{"compound": "cesium copper bismuth sulfide CsCuBi2S4", "space_group": "P2_1/m", "system": "substitutional Te on the S site (next to 4 Bi), 1 out of 16", "method": "DFT-HSE06", "remark": "doubtful: the cells may differ in a second way, such as a distortion that only some of them made, so their differences needn't come from the stated change", "lattice parameter along the a axis [angstrom]": 4.166, "b-axis length [angstrom]": 14.43, "lattice parameter c [angstrom]": 7.510, "lattice volume change on a per-atom basis [%]": 3.644}
{"compound": "LiCaUF8", "space_group": "I-4", "system": "O substituting for F (3-fold site), 6.25% O", "method": "LDA+U", "net spin magnetic moment per cell [Bohr magnetons]": 1, "maximum atom-resolved spin moment [Bohr magnetons]": 1.031}
{"compound": "Cd3Hg2Se2Te3", "space_group": "Cm", "system": "Sb substituting for Te (next to 4 Cd), 1 in 9", "method": "DFT-r2SCAN", "lattice parameter along the a axis [angstrom]": 7.807, "b-axis length [angstrom]": 4.515, "lattice parameter c [angstrom]": 18.75, "⟨d⟩ from the doped site to its 4 NNs [angstrom]": 2.754, "lattice volume change on a per-atom basis [%]": -0.358}
{"compound": "LaAu2AgAl2", "space_group": "P-3m1", "method": "PET-OMAD-S (machine-learned potential)", "atomic volume [Å3/atom]": 19.8}
{"compound": "IrCo3Ni2 intermetallic", "space_group": "P3m1", "system": "(11-20) surface, 3.8 Å thin film", "method": "HISS", "remark": "doubtful: the run may have ended in a false, metastable or unconverged electronic or spin state", "maximum atom-resolved spin moment [Bohr magnetons]": 2.311}
{"compound": "Ti2NbCo3 intermetallic", "space_group": "C2/c", "method": "DFT-HSE06", "density of states within about 0.4 eV of the Fermi energy [states/eV per atom]": 0.339}
{"compound": "BaIn6Al2 intermetallic", "space_group": "P4/mmm", "method": "rev-vdW-DF2", "density of states within about 0.4 eV of the Fermi energy [states/eV per atom]": 0.520}
{"compound": "VBr2I", "space_group": "Cmcm", "system": "neutral missing vanadium atom, simulation box of 32 atoms", "method": "r²SCAN+D3(BJ)", "density of states within about 0.4 eV of the Fermi energy [states/eV per atom]": 0.431, "DOS spin polarization near EF [%]": 92.36, "net spin magnetic moment per cell [Bohr magnetons]": 11, "maximum atom-resolved spin moment [Bohr magnetons]": 1.960}